DFT results

| crystal | space group | system | method | remark | theoretical band gap [eV] | expt. |
|---|---|---|---|---|---|---|
| monoclinic CaCd2Sb2 (calcium cadmium antimonide) | C2/m, No. 12 | - | HSE06 hybrid DFT | - | 0.76 | - |
| PtSTe | P3m1 | (11-20) surface, 7.7 Å film | DFT-LDA | - | 0.00 | - |
| D019 MoCo3 | P63/mmc | (0001) surface, 4.1 Å film | r2SCAN meta-GGA | doubtful | 0.00 | - |
| Sc2AlGaN4 | Cm | - | HSE06 hybrid DFT | - | 2.20 | - |
| SrPbHfTiO6 | Pmm2 | - | HSE06 hybrid DFT | - | 3.72 | - |
| orthorhombic InS | Pnnm | - | DFT (PBEsol) | - | 0.84 | band gap = 1.9 eV (orthorhombic) |
| TlInF6 | R-3 | - | PBE0@PBE | - | 5.14 | - |
| monoclinic ordered SnS0.5Se1.5 | P21/m, No. 11 | - | PBE0@PBE | - | 2.07 | - |